C_O+H near the a-SiO2/a-InGaZnO4 interface (model 2) (3.4 Å into the a-InGaZnO4 from interface 2) was studied in HISS (remark: one site in one model; a metastable level in HSE06; the same calculation in HSE06 missed its lab check), where its ε(0/-1) − E_VBM, a-InGaZnO4 equals 2.40 eV.
C substituting for O near the a-Al2O3/a-InGaZnO4 interface (6.3 Å into the a-InGaZnO4 from interface 2) was studied in hybrid DFT (HSE06) (remark: one site in one model; one charge is only metastable; the glass itself may hold the carrier; includes a wider rearrangement of the stack; a lower state of another sort isn't counted; an unsure charge correction; this method missed its lab check), where its ε(+6/+4) − E_VBM, a-InGaZnO4 equals 3.58 eV.